Computed values

BaNd<sub>2</sub>MnS<sub>5</sub> [I4/mcm] by HSE06 (remark: 4f levels left out) -> calculated E<sub>gap</sub> 2.09 eV
Rh<sub>2</sub>InSi [P4/mmm] by r²SCAN -> ε<sub>1</sub> at 633 nm 5.9, imaginary part of the dielectric function at 633 nm 17
AuIrTe<sub>4</sub> [P2/m] by r2SCAN+rVV10 -> C44 40.3 GPa, C55 27.1 GPa, C66 40.9 GPa, C15 2.7 GPa, C25 -18.4 GPa, C35 -1.2 GPa
NbPt<sub>4</sub> [Imma] by r²SCAN -> ΔE<sub>f</sub> -0.54 eV per atom
Ti<sub>2</sub>Co<sub>3</sub>In [P4/mmm] by r²SCAN -> Im ε<sub>inter</sub> at ħω = 0.5 eV 9.0, Im ε<sub>inter</sub> at ħω = 0.75 eV 13, Im ε<sub>inter</sub> at ħω = 1 eV 18, Im ε<sub>inter</sub> at ħω = 1.25 eV 25, Im ε<sub>inter</sub> at ħω = 1.5 eV 20, Im ε<sub>inter</sub> at ħω = 2 eV 28
C14H14CuN2O6 [P-1] by r2SCAN+rVV10 -> effective density of states for holes at room temperature 2.6e+20 per cm³, spacing between the uppermost valence band and the next one of like spin 0.38 eV, energy spacing ΔE between the α- and β-spin valence-band tops 0.38 eV
K<sub>2</sub>CuCoCl<sub>6</sub> [P-1] by HSE06 -> calculated E<sub>gap</sub> 2.44 eV
YAl [Cmcm] by r²SCAN -> B<sub>0</sub> 64 GPa
RaHfSe<sub>3</sub> [C2/m] by r2SCAN+rVV10 -> average volume per atom 29.1 Å^3/atom
TlAgTe3 [C2/c] by r2SCAN+rVV10 -> first-neighbor distance r(Ag–Te) 2.68 Å, shortest Te–Te distance 2.85 Å, first-neighbor distance r(Tl–Ag) 3.04 Å
La2PtTe [P63/mmc] by r2SCAN+rVV10 -> ΔE<sub>f</sub> -1.50 eV per atom
Li<sub>4</sub>RhF<sub>7</sub> [F-43m] by r²SCAN -> calculated E<sub>gap</sub> 2.39 eV